crystal; symmetry; case; method; remark; work function Φ [eV]
TiNbMnRu(110) surface; P4mm, no. 99; 10.7 Å film; DFT (r2SCAN); -; 4.55
NbRh8; I4/mmm; (110) surface, 11.4 Å film; hybrid DFT (HSE06); -; 4.74
YSc₄Pd₅(101) surface; P4/mmm, no. 123; 13.0 Å film; DFT (r2SCAN); -; 3.62
PtVMoSe₆; -; neutral selenium vacancy (next to 2 Mo and 1 V) in a sheet, 27-atom cell; hybrid DFT (HSE06); -; 5.49
Ti₂NbC; -; (100) slab, about 10 Å thick (on the ordered crystal's own axes), with Cr for the outermost Ti; hybrid DFT (HSE06); doubtful; 4.34
Au₂Cu₁₃(010) surface; P-1, no. 2; 10.8 Å film; AM05; -; 4.45
Sc4SbTe3; I4/mmm; (100) surface, 14.5 Å film; DFT (LDA); -; 3.80
Mg₃NiIn₃Ge₂(10-10) surface; P-62m, no. 189; 12.5 Å film; DFT-PBEsol; -; 3.89
orthorhombic PtGe(110) surface; -; 9.4 Å film; HSE03; -; 4.73
LaYAgCu(110) surface; F-43m, no. 216; 5.1 Å film; hybrid DFT (HSE06); -; 2.92
Mg₂RuGa(10-10) surface; P6₃/mmc, no. 194; 3.7 Å film; DFT (r2SCAN); -; 3.37
Cu2BSe3; Cmc21; (100) surface, 5.5 Å film; DFT-PBEsol; -; 5.26